Pt4MgLa2Sb3 (P-4m2, no. 115)
functional: r²SCAN
R at λ = 450 nm: 45 %
R at λ = 550 nm: 42 %
R at λ = 633 nm: 47 %
R at λ = 650 nm: 47 %

TiAl3-type TlPd3 (I4/mmm, no. 139)
functional: r²SCAN
R at λ = 450 nm: 54 %
R at λ = 550 nm: 61 %
R at λ = 633 nm: 63 %
R at λ = 650 nm: 64 %

Pt4IrRh3 (I4/mmm, no. 139)
functional: r²SCAN
R at λ = 450 nm: 76 %
R at λ = 550 nm: 78 %
R at λ = 633 nm: 80 %
R at λ = 650 nm: 80 %

Ru2FeZrC (P4/mmm, no. 123)
functional: r²SCAN
R at λ = 450 nm: 54 %
R at λ = 550 nm: 54 %
R at λ = 633 nm: 54 %
R at λ = 650 nm: 54 %

Mo6NbTi (Amm2, no. 38)
functional: r²SCAN
R at λ = 450 nm: 59 %
R at λ = 550 nm: 60 %
R at λ = 633 nm: 60 %
R at λ = 650 nm: 61 %

Ni4Zr3Ge4 (Immm, no. 71)
functional: r²SCAN
R at λ = 450 nm: 49 %
R at λ = 550 nm: 50 %
R at λ = 633 nm: 50 %
R at λ = 650 nm: 51 %

Zr10GeSb6 (P-31m, no. 162)
functional: r²SCAN
R at λ = 450 nm: 45 %
R at λ = 550 nm: 48 %
R at λ = 633 nm: 52 %
R at λ = 650 nm: 53 %

AuPd2Y3 (Cmmm, no. 65)
functional: r²SCAN
R at λ = 450 nm: 31 %
R at λ = 550 nm: 46 %
R at λ = 633 nm: 55 %
R at λ = 650 nm: 55 %

Rh2NpGe2 (I4/mmm, no. 139)
functional: r²SCAN
R at λ = 450 nm: 46 %
R at λ = 550 nm: 45 %
R at λ = 633 nm: 49 %
R at λ = 650 nm: 49 %

Ba3PtAg (Cmmm)
functional: r²SCAN
R at λ = 450 nm: 25 %
R at λ = 550 nm: 33 %
R at λ = 633 nm: 49 %
R at λ = 650 nm: 50 %

Sn2Ag2ScLa (P3m1, no. 156)
functional: r²SCAN
R at λ = 450 nm: 46 %
R at λ = 550 nm: 51 %
R at λ = 633 nm: 52 %
R at λ = 650 nm: 53 %

Hf2RhIr (Cmcm)
functional: r²SCAN
R at λ = 450 nm: 43 %
R at λ = 550 nm: 49 %
R at λ = 633 nm: 52 %
R at λ = 650 nm: 53 %